Computed values

monoclinic ZrO₂, Zr-site Os, charge +1, spin 3/2, about C1 symmetry, nucleus: Zr with 7 O at 2.04 to 2.25 Å, 3.22 Å from the atom with the most spin
functional: hybrid DFT (HSE06)
remark: not checked against measurements; the sign means little, as η is near 1
quadrupole coupling eQVzz/h of ⁹¹Zr: -18.3 MHz
field-gradient asymmetry η: 1